{"formula": "ThAsS", "sg": "No. 129", "xc": "DFT-PBE", "volume [Å³ per atom]": 22.5}
{"formula": "ZrRhGa", "sg": "P-62m", "xc": "DFT-PBE", "volume [Å³ per atom]": 17.2}
{"formula": "CeAl₂PuO₆", "sg": "No. 121", "xc": "r2SCAN+U", "volume [Å³ per atom]": 10.7}
{"formula": "Cs₂NaLiBr₄", "sg": "No. 123", "xc": "r2SCAN+rVV10", "volume [Å³ per atom]": 36.4}